Within DFT-HSE06, the (11-20) face of rhombohedral VMo2C2 in R-3m (d_slab = 5.9 Å) is found to have a density of states within about 0.2 eV of the Fermi energy of 0.477 states/eV per atom.
Within r2SCAN+SOC, rhombohedral RuRh4 in R-3m is found to have a density of states within about 0.2 eV of the Fermi energy of 1.151 states/eV per atom.
Within DFT-PBEsol, the (10-10) surface of ScZr2N3 in P-3m1 (8.3 Å film) is found to have a density of states within about 0.2 eV of the Fermi energy of 0.442 states/eV per atom.
Within DFT-r2SCAN, the (1 0 0) face of tetragonal Ta4Ir in I4/m (d_slab = 7.1 Å) is found to have a density of states within about 0.2 eV of the Fermi energy of 0.846 states/eV per atom.